Simulation summary

crystal & system & theory & remark & distance from Ti to its nearest bonded N neighbour [Å] & maximum Ti–N bond length [Å] & surface–adsorbate Ti–Cl bond length [Å] \\
\hline
bare TiN(100) & surface Ti atom (bonded to 5 N, and to Cl of the adsorbate; level with the adsorbate-free surface's top heavy atom; one of 4 alike) beside intact adsorbed MoCl5, coverage 0.86 per nm² & r2SCAN+rVV10 & may be in another magnetic state & 2.10 & 2.16 & 2.43 \\